DFT results

KClF6 (space group R-3) by PBEsol => bulk modulus 13 GPa
ordered IrCo<sub>2</sub>Al<sub>0.5</sub>Ga<sub>2.5</sub> (space group I4/mmm) by SevenNet-l3i5 (machine-learned potential) => bulk modulus 207 GPa